Calculated properties

## P-3m1 BaMg2Bi2(0001) on F-43m CdSe(111)A, fit 2
r2SCAN+rVV10 results
work of separation: 0.817 J/m²
shortest distance across: 2.71 Å
interface dipole: -0.332 eV

## TmTl(100) grown on monoclinic Al2O3(100)
r2SCAN+rVV10 results
remark: this method failed a lab check: work of separation
work of separation: 1.18 J/m²

## AlInAs2(001) [zincblende (100)] grown on LaSF(101), lattice match 3
r2SCAN+rVV10 results
work of separation: 0.818 J/m²
shortest distance across: 2.59 Å
interface dipole: -0.107 eV

## hexagonal MoS2(0001) grown on CaAgP(10-10)
r2SCAN+rVV10 results
work of separation: 0.689 J/m²
shortest distance across: 2.51 Å

## TaN(10-10) (P-6m2) grown on Bi2O3(010)
r2SCAN+rVV10 results
remark: this method failed a lab check: work of separation
work of separation: 0.791 J/m²

## SrO(100) grown on tetragonal HfO2(100), lattice match 3
r2SCAN+rVV10 results
work of separation: 1.05 J/m²
shortest distance across: 2.09 Å
interface dipole: -1.83 eV

## Pnma MoO3(100) on P63/mmc WS2(0001)
r2SCAN+rVV10 results
work of separation: 0.261 J/m²
shortest distance across: 3.04 Å
interface dipole: 1.66 eV

## RuB2(110) grown on CuGaSe2(110)
r2SCAN+rVV10 results
remark: this method failed a lab check: work of separation
work of separation: 1.48 J/m²

## rhombohedral InSe(0001) grown on Rb2TeCl6(111)
r2SCAN+rVV10 results
work of separation: 0.214 J/m²
shortest distance across: 3.53 Å
interface dipole: 0.228 eV

## Im-3m Li(110) on Fm-3m PrH2(111)
r2SCAN+rVV10 results
work of separation: 0.944 J/m²
shortest distance across: 1.85 Å
contact potential: 0.460 eV

## Pd(100) grown on InGaP2(112) [zincblende (110)]
r2SCAN+rVV10 results
remark: this method failed a lab check: work of separation
work of separation: 3.11 J/m²

## FePd(100) grown on Pd3B(001)
r2SCAN+rVV10 results
work of separation: 2.98 J/m²
shortest distance across: 2.06 Å
contact potential: -0.964 eV